{"formula": "the first intermediate in the aqueous cleavage of the Si-N bond of SiF3-N(SiH3)2 (a cluster model of silicon nitride) by F⁻", "case": "2 further explicit waters, etchant at 1 mol/L, associative path; at this point: adduct", "xc": "ωB97M-V/SMD//B3LYP-D4", "Si-N Wiberg bond order (bond to the leaving group)": 0.74, "intrinsic atomic orbital charge on the central Si [e]": 1.99, "intrinsic atomic orbital charge on the leaving N [e]": -1.33}
{"formula": "first transition state in aqueous cleavage of the Si-N bond of Si(OH)3-NH2 (cluster model of silicon nitride) by F⁻", "case": "6 further explicit waters, etchant at 1 mol/L, associative path; at this point: Si-F forms", "xc": "ωB97M-V/SMD//B3LYP-D4", "Si-N Wiberg bond order (bond to the leaving group)": 0.47, "intrinsic atomic orbital charge on the central Si [e]": 1.85, "intrinsic atomic orbital charge on the leaving N [e]": -0.78, "Si-F Wiberg bond order (forming bond)": 0.18}
{"formula": "third stable intermediate on the aqueous OH⁻ pathway for Si-N bond breaking in SiF3-N(SiH3)2 as a cluster model of silicon nitride", "case": "6 further explicit waters, etchant at 1 mol/L, associative path; at this point: adduct", "xc": "ωB97M-V/SMD//B3LYP-D4", "Si-N Wiberg bond order (bond to the leaving group)": 0.36, "intrinsic atomic orbital charge on the central Si [e]": 1.91, "intrinsic atomic orbital charge on the leaving N [e]": -1.10}
{"formula": "the second transition state in the aqueous cleavage of the Si-N bond of Si(OPO(OH)2)(OH)2-NHSiH3 (a cluster model of nitride in phosphoric acid) by water (helped by NH3)", "case": "3 further explicit waters, etchant at 1 mol/L, associative path; at this point: Si-N breaks", "xc": "ωB97M-V/SMD//B3LYP-D4", "Si-N Wiberg bond order (bond to the leaving group)": 0.13, "intrinsic atomic orbital charge on the central Si [e]": 1.90, "intrinsic atomic orbital charge on the leaving N [e]": -1.00}